Simulation summary

With transition-state theory on ωB97M-V//r²SCAN+rVV10, we obtain for the reaction O-H* + Mo(C6H6)2 → O-Mo(C6H6)(C6H6·H)* at a full inhibitor layer of (dimethylamino)trimethylsilane (bound by SiMe3(NMe2) + H* → SiC3H9* + C2H7N; 2.8 per nm²), less one molecule per cell, on amorphous SiO2 with 4.1 OH per nm² (1.45 nm² cell, gas at 10 Pa) (remark: not checked against measurements; a structure isn't fully relaxed; one patch of a glass that a learned potential made; the slab has a lower form; with estimated vibrations) a log10 of the forward rate per site in s⁻¹, ignoring the reverse reaction (250 °C) of -17.5.